compound; symmetry; system; functional; D(E) averaged from about 0.2 eV below to about 0.2 eV above EF [states/eV per atom]
Al4IrPt2; C2/m, no. 12; -; SOGGA; 0.332
Al3Ti2W; Amm2, no. 38; ε = +2.4% along [001], all other strain components zero; SCAN+rVV10; 0.663
PSSb2Sc4; P4/mmm, no. 123; keeping the Sc4Sb2PSe lattice; HSE06 hybrid DFT; 0.234
BiLaSbY; R3m, no. 160; ε = +2% along [11-20], all other strain components zero; r2SCAN+D3(BJ)-ATM+SOC; 0.133
MgNi2Sc3; P4/mmm, no. 123; -; TM; 0.772
Ga2GeN; P63/mmc, no. 194; pressurized to 3 GPa; BEEF-vdW; 0.360
ReTe4V; Cm, no. 8; pressurized to 4 GPa; r2SCAN+D3(BJ); 0.406
CsTcF6; R-3m; -; r2SCAN meta-GGA; 1.936